Q: What does PBEsol on HSE06 geometries give for a nickel atom occupying a hafnium lattice site (Ni_Hf) in monoclinic hafnium(IV) oxide (space group P2₁/c) (charge +1, spin 1/2, about C1 symmetry, nucleus: Ni with 6 O at 1.84 to 2.06 Å, part of the defect, 1.95 Å from the atom with the most spin) (remark: transition-metal guests' couplings missed their lab check; a lower, rearranged state exists; the ground state is unsure; the orbital term is left out, and may be large)?
A: The ⁶¹Ni anisotropic hyperfine interaction constant b (A∥ = a + 2b) is -2.18 MHz.

Task: estimate the HSE06-D3(BJ)//r2SCAN+rVV10 result for the reaction Si* + iPrOH(g) → Si(OiPr)* + H* (on O) at a top Si atom (originally bonded to 4 O) on amorphous SiO2 with 1.4 free OH per nm² (1.45 nm² cell) (remark: not checked against measurements; one patch of a glass that a learned potential made; the site is in a strained three-membered ring; the surface is metastable, as it has a lower form).
Answer: reaction energy ΔE for taking up the ligand -2.06 eV

Task: estimate the PBE0-D3(BJ) result for the gas-phase reaction GaCl3(NH3) → GaCl3 + NH3 (remark: this method missed its lab check).
Answer: BDE at 298 K 127.7 kJ mol⁻¹ and reaction entropy change at 298 K, 1 bar 135 J/(mol K)

Q: What does rev-vdW-DF2//r2SCAN+rVV10 give for the removal of one surface atom as AuBr3(g) on Br/Au(100) with 17.8 Br atoms nm⁻² adsorbed on the originally clean surface (surface area of 1.34 nm² per cell) (remark: not checked against measurements; a rebuilt layer, which a real surface needn't reach; an upper bound)?
A: The minimum removal energy over the sites sampled, any ligands coming from the surface is 1.55 eV.

Task: estimate the DD-RSH-CAM result for a nitrogen atom occupying a sulfur lattice site (N_S) in 2H-tungsten(IV) sulfide (space group P6₃/mmc) (remark: this method missed its lab check).
Answer: most positive stable charge 0.00 e and lowest value of q among the stable charge states -1 e

Task: estimate the r2SCAN with semicore states result for a Zn atom (bonded to 4 O at 1.87 to 2.02 Å) in a-InGaZnO₄ at a low density of 5.53 g/cm³ (no defects, quench #1) (remark: such values missed their lab check; a learned potential made the glass).
Answer: ⁶⁷Zn C_Q -19.6 MHz

Task: estimate the r2SCAN+rVV10 result for one Cu atom on free-standing pristine monolayer 1H-WSe2 (where it lands).
Answer: Bader charge on the Cu atom 0.22 e, Hirshfeld magnetic moment of Cu 0.41 μB, total magnetic moment 1 μB, closest Cu–Se distance 2.36 Å and closest Cu–W distance 2.96 Å

Task: estimate the transition-state theory on HSE06-D3(BJ)//r2SCAN+rVV10 result for the reaction SiMe3Cl → SiC3H9* + Cl* (SiMe3Cl = chlorotrimethylsilane) on a-Al₂O₃ (7.2 OH/nm²) (1.11 nm² surface unit cell, gas-phase pressure of 10 Pa) (remark: r2SCAN+rVV10 missed its lab check on sticking probabilities; one patch of a glass that a learned potential made; the product can fall back, so it assumes a further step that takes 1 s; the slab has a lower form; with estimated vibrations).
Answer: log10(net TOF / s⁻¹) at 150 °C, without competing reactions -3.6, log10(net TOF / s⁻¹) at 250 °C, without competing reactions -5.6, log10(net TOF / s⁻¹) at 350 °C, without competing reactions -7.0 and log10(net TOF / s⁻¹) at 450 °C, without competing reactions -8.1